Computed values

monoclinic PbGe2Te3 in Cm ((001)-plane biaxial strain: +1%) was studied in PBEsol (remark: without LO-TO splitting), where its highest zone-center phonon frequency equals 139 cm-1.

Within r²SCAN, rhombohedral HgGeSb2 in R-3m is found to have a formation energy of 0.18 eV/atom.

trigonal YAu2As2 in P-3m1 was studied in PBEsol, where its Drude plasma energy (mean over directions) equals 4.335 eV, its Drude plasma energy (in the basal plane) equals 3.771 eV, its Drude plasma energy (along c) equals 5.286 eV, its resistivity times mean free path, ρλ (mean over directions) equals 20.40 10⁻¹⁶ Ω m², its resistivity times mean free path, ρλ (in the basal plane) equals 25.84 10⁻¹⁶ Ω m² and its resistivity times mean free path, ρλ (along c) equals 14.35 10⁻¹⁶ Ω m².

Zr2BTe in P63/mmc was studied in PBEsol, where its density of states within about 0.2 eV of the Fermi level equals 0.524 states/eV per atom, its shear modulus (Hill average) equals 84.47 GPa, its Young's modulus (Hill average) equals 207.6 GPa, its elastic constant C11 equals 207.1 GPa, its elastic constant C12 equals 76.04 GPa and its elastic constant C13 equals 85.89 GPa.

Within r²SCAN, rhombohedral In4AlSb5 in R3m is found to have a hole mass (harmonic mean over directions) of 0.058 m_e, a shear modulus (Hill average) of 24.20 GPa, a Young's modulus (Hill average) of 61.71 GPa, an elastic constant C11 of 82.23 GPa and an elastic constant C12 of 29.52 GPa.

Within DD-r2SCANH, rhombohedral Li2TlPBr6 in R-3 is found to have a computed band gap of 3.59 eV.

AuZn2AlTe4 in I-42m was studied in r²SCAN, where its volume equals 29.3 Å³/atom.

cubic NbIrCuAl in F-43m was studied in PBEsol, where its formation energy equals -0.49 eV/atom.